Calculated properties

Q: What does HSE06 (relaxed in HSE06) give for a peroxide defect (q = +2) formed by hole self-trapping in amorphous In-Ga oxide with In:Ga = 3:1 (within a few Å of a VBM O site, initial bond lengths: O–Ga 1.82 Å, O–In 2.06 and 2.10 Å) (remark: a learned potential made the glass; not checked against measurements, and a related check on crystals missed; one site in one model)?
A: The (2+/0) thermodynamic transition level below the conduction band edge is 1.04 eV and the (2+/0) thermodynamic transition level above the valence band edge is 1.35 eV.

Q: What does DFT-r2SCAN give for O interstitial in amorphous In-Ga-Zn-O (In:Ga:Zn = 1:3:2) (at a site where it rests at charge 0 as a peroxide ion, with O bonded to Zn at 2.06 Å, In at 2.16 Å, Zn at 2.17 Å, and O bonded to Zn at 1.94 Å, Zn at 1.99 Å) (remark: a learned potential made the glass; not checked against measurements, and a related check on crystals missed; the RPA puts such levels lower in energy; one site in one model)?
A: The (0/2-) thermodynamic transition level below the conduction band edge is 1.10 eV.

Task: estimate the DD-PBE0 result for O interstitial defect in a low-density amorphous InGaZnO4 network (5.24 g cm⁻³) (at a site where it rests at charge 0 as a peroxide ion, with O bonded to Ga at 1.93 Å, Zn at 2.25 Å, In at 2.48 Å, and O bonded to Zn at 2.11 Å, In at 2.15 Å, Zn at 2.38 Å) (remark: a learned potential made the glass; not checked against measurements, and a related check on crystals missed; one site in one model).
Answer: (0/2-) thermodynamic transition level below the conduction band edge 1.68 eV and (0/2-) thermodynamic transition level above the valence band edge 2.24 eV

Q: What does DFT-r2SCAN give for self-trapped holes (a peroxide at charge +2) in amorphous In-Zn oxide (In:Zn = 2:1) (on atoms within a few Å of an O site at the top of the valence band, originally bonded to Zn at 1.91 Å, Zn at 2.13 Å, In at 2.14 Å, In at 2.18 Å) (remark: a learned potential made the glass; not checked against measurements, and a related check on crystals missed; one site in one model; includes a lasting rearrangement of the glass)?
A: The (2+/0) thermodynamic transition level below the conduction band edge is 0.82 eV and the (2+/0) thermodynamic transition level above the valence band edge is 0.06 eV.

Task: estimate the DFT-HSE06 result for the N_O defect in a-In-Ga-Zn-O with a cation ratio of In:Ga:Zn = 3:1:2 (at an O site originally bonded to Zn at 1.94 Å, Ga at 1.95 Å, Zn at 2.06 Å, In at 2.24 Å) (remark: a learned potential made the glass; not checked against measurements, and a related check on crystals missed; the RPA puts such levels lower in energy; one site in one model; may include the glass's own relaxation).
Answer: (+/-) thermodynamic transition level below the conduction band edge 0.73 eV

Task: estimate the DFT-HSE06 result for an intact O2 molecule in the interstitial space of amorphous In–Ga–Zn oxide (In/Ga/Zn = 5/1/6) (void-adjacent site where it sits as triplet O2 in charge state 0, one O not bonded to any metal, the other bonded to In at 2.60 Å) (remark: a learned potential made the glass; not checked against measurements, and a related check on crystals missed; one site in one model).
Answer: (0/2-) thermodynamic transition level below the conduction band edge 0.43 eV, (0/-) thermodynamic transition level below the conduction band edge 0.66 eV and (-/2-) thermodynamic transition level below the conduction band edge 0.19 eV

Task: estimate the HISS result for interstitial O in amorphous Ga-Zn oxide (Ga:Zn = 5:1) (at a site where it rests at charge 0 as a peroxide ion, with O bonded to Ga at 1.94 Å, Ga at 2.03 Å, and O bonded to Ga at 1.91 Å, Ga at 2.08 Å) (remark: a learned potential made the glass; not checked against measurements, and a related check on crystals missed; one site in one model).
Answer: (0/2-) thermodynamic transition level below the conduction band edge 2.24 eV and (0/2-) thermodynamic transition level above the valence band edge 2.15 eV

Q: What does DFT-HSE06 give for interstitial O in amorphous In-Ga-Zn oxide (In:Ga:Zn = 3:2:1) (at a site where it rests at charge 0 as a peroxide ion, with O bonded to Ga at 1.94 Å, Ga at 2.00 Å, and O bonded to Zn at 1.97 Å, Zn at 2.35 Å) (remark: a learned potential made the glass; not checked against measurements, and a related check on crystals missed; the RPA puts such levels lower in energy; one site in one model)?
A: The (0/2-) thermodynamic transition level below the conduction band edge is 0.86 eV.